## Ta5Pd [Cmmm, no. 65], (010) slab, 6.7 Å film
r2SCAN results
work function: 4.7 eV

## Ti6Bi2N [P-3m1, no. 164], Bi(i)[0] center, 27-atom cell, from the pure elements
MACE-MPA-0 (machine-learned potential) results
formation energy: 3.6 eV

## WPd2Ag [P4/mmm, no. 123], Ag(Pd)[0] center, 32-atom cell
PBEsol results
density of states within about 0.4 eV of the Fermi level: 0.528 states/eV per atom

## WPd12 [Im-3, no. 204], (001) slab, 3.7 Å film
PBEsol results
work function: 4.9 eV

## Na16Ba6N [Im-3m, no. 229], H(i)[0] center, 46-atom cell, from the pure elements
r2SCAN results
formation energy: -0.8 eV

## Mg2Hf2CuAgZn2 [P-4m2, no. 115]
r2SCAN results
remark: doubtful
density of states within about 0.4 eV of the Fermi level: 0.354 states/eV per atom

## Ti2Ru3Ni2Al3 [C2/m], (100) surface, 11.9 Å film
PBEsol results
density of states within about 0.2 eV of the Fermi level: 0.630 states/eV per atom

## ScCu2AlGa2 [Cccm, no. 66]
mBEEF results
remark: doubtful: it includes the strain energy of another functional's geometry
energy of mixing from ScCu2Al3 and ScCu2Ga3 in the P6/mmm structure: -14.14 meV/atom

## RuCuAl2 [Fm-3m]
r2SCAN results
density of states within about 0.4 eV of the Fermi level: 0.400 states/eV per atom

## Ga5AlAsSb5 [Pm, no. 6]
r2SCAN results
theoretical gap between filled and empty levels: 0.154 eV

## Na4AgCl5 [R-3m], (11-20) surface, 4.0 Å film
BLYP results
electron affinity: 2.0 eV

## Cs4NiO4 [C2/m, no. 12]
r2SCAN results
theoretical band gap: 0.3 eV

## TaPdCu4 [F-43m, no. 216]
HISS results
density of states within about 0.4 eV of the Fermi level: 0.346 states/eV per atom

## V2Pt3 [I4/mmm, no. 139], Ir(Pt) center (next to 8 Pt and 4 V), 1 in 15
vdW-DF3-opt1 results
density of states within about 0.4 eV of the Fermi level: 0.820 states/eV per atom

## CdZn3Se2Te2 [Cm, no. 8], (010) slab, 8.4 Å film
r2SCAN+D3(BJ) results
theoretical band gap: 2.3 eV

## Ag6Zn6Sn [C2/m, no. 12], Sn(Zn)[0] center (site 2 of 2), 26-atom cell, from the pure elements
PBEsol results
formation energy: 0.8 eV